Crystal  Case  Functional  Result
fourth transition state in the aqueous cleavage of the Si-O bond of Si(OH)2F-OSiH3 (a cluster model of SiO2) by water (helped by H3PO4)  3 further explicit waters, etchant at 1 mol/L, associative path; at this point: Si-O breaks  B3LYP-D4/C-PCM  internuclear distance of the scissile Si–O bond to the leaving group 2.317 angstrom; imag. freq. (abs. value) 110 cm⁻¹
second intermediate in the aqueous cleavage of the Si-O bond of Si(CH3)(OH)2-OSi(OH)3 (a cluster model of a low-k organosilicate) by HF2⁻  3 further explicit waters, etchant at 1 mol/L, associative path; at this point: adduct  B3LYP-D4/C-PCM  internuclear distance of the scissile Si–O bond to the leaving group 2.019 angstrom; Si–F bond distance (new bond) 1.708 angstrom; angle between the newly formed bond and the leaving-group bond 175 deg
third transition state in the aqueous cleavage of the Si-O bond of Si(OH)3-OGa(OH)2(H2O) (a cluster model of a silicate of Ga) by water  3 further explicit waters, in pure water, associative path; at this point: Si-O breaks  B3LYP-D4/C-PCM  internuclear distance of the scissile Si–O bond to the leaving group 2.280 angstrom; imag. freq. (abs. value) 146 cm⁻¹
the first intermediate in the aqueous cleavage of the Si-O bond of Si(OH)F2-OSi(OH)3 (a cluster model of SiO2) by acid hydrolysis with H3O⁺  3 further explicit waters, etchant at 1 mol/L, associative path; at this point: adduct  B3LYP-D4/C-PCM  internuclear distance of the scissile Si–O bond to the leaving group 1.633 angstrom
the second intermediate in the aqueous cleavage of the Si-O bond of Si(OH)F2-OSiH3 (a cluster model of SiO2) by F⁻  3 further explicit waters, etchant at 1 mol/L, associative path; at this point: adduct  B3LYP-D4/C-PCM  internuclear distance of the scissile Si–O bond to the leaving group 1.716 angstrom
third transition state in the aqueous cleavage of the Si-O bond of SiF-O at a corner of the cage Si4O6, whose other corners bear H (a cluster model of SiO2) by water  3 further explicit waters, in pure water, associative path; at this point: Si-O breaks and H transfer  B3LYP-D4/C-PCM  internuclear distance of the scissile Si–O bond to the leaving group 2.016 angstrom; imag. freq. (abs. value) 568 cm⁻¹
first transition state in the aqueous cleavage of the Si-O bond of Si(OH)2-O in the ring Si(OH)2O(SiH2O)4 (a cluster model of SiO2) by water (helped by H3PO4)  3 further explicit waters, etchant at 1 mol/L, associative path; at this point: Si-O forms  B3LYP-D4/C-PCM  internuclear distance of the scissile Si–O bond to the leaving group 1.621 angstrom; imag. freq. (abs. value) 142 cm⁻¹; internuclear distance of the nascent Si–O bond 2.350 angstrom; bond angle between the attacking and departing groups 80 deg
first intermediate in the aqueous cleavage of the Si-O bond of SiF3-OGe(OH)3 (a cluster model of SiGe's oxide) by H3PO4  3 further explicit waters, etchant at 1 mol/L, associative path; at this point: adduct  B3LYP-D4/C-PCM  internuclear distance of the scissile Si–O bond to the leaving group 1.651 angstrom
first intermediate in the aqueous cleavage of the Si-O bond of Si-OH at a corner of the cage Si4O6, whose other corners bear H (a cluster model of SiO2) by H3PO4  3 further explicit waters, etchant at 1 mol/L, associative path; at this point: adduct  B3LYP-D4/C-PCM  internuclear distance of the scissile Si–O bond to the leaving group 1.671 angstrom
first transition state in the aqueous cleavage of the Si-O bond of Si(CH3)3-OSi(CH3)2(OSi(CH3)3) by OH⁻  3 further explicit waters, etchant at 1 mol/L, associative path; at this point: Si-O forms  B3LYP-D4/C-PCM  internuclear distance of the scissile Si–O bond to the leaving group 1.767 angstrom; imag. freq. (abs. value) 56 cm⁻¹; internuclear distance of the nascent Si–O bond 2.189 angstrom; bond angle between the attacking and departing groups 177 deg
second intermediate in the aqueous cleavage of the Si-O bond of Si(OSi(OH)3)2F-OSi(OH)3 (a cluster model of SiO2) by HF  3 further explicit waters, etchant at 1 mol/L, associative path; at this point: adduct  B3LYP-D4/C-PCM  internuclear distance of the scissile Si–O bond to the leaving group 2.028 angstrom
third transition state in the aqueous cleavage of the Si-O bond of Si(OSi(OH)3)(OH)2-OSi(OH)3 (a cluster model of SiO2) by HF  3 further explicit waters, etchant at 1 mol/L, associative path; at this point: Si-O breaks  B3LYP-D4/C-PCM  internuclear distance of the scissile Si–O bond to the leaving group 2.260 angstrom; imag. freq. (abs. value) 138 cm⁻¹